Simulation summary

We ran optB88-vdW on a Te atom occupying a P lattice site in trigonal HgAsP (P3m1) (substitution level 1/9) and found that its calculated HOMO-LUMO energy gap ΔEHL is 0.000 eV.